Computed values

Q: What does r2SCAN, of the electrons alone, at long wavelengths give for Tl2SrO2 [R-3m]?
A: The refractive index is 2.470 and the birefringence is 0.163.

Q: What does r2SCAN, of the electrons alone, at long wavelengths give for hexagonal Mg3BN3?
A: The refractive index is 1.958 and the birefringence is 0.221.